When BiSbSeTe2 (Cm) is calculated with HSE06, the theoretical band gap is 0.23 eV.